DFT results

corundum-type gallium(III) oxide, Hf_{Ga} center, μ_i = μ_i(pure element) for every species by rev-vdW-DF2 with HSE06 band edges (remark: not checked against measurements) -> defect formation energy at mid-gap -4.49 eV, ground-state defect charge for E_F − E_V = E_g/2 1 e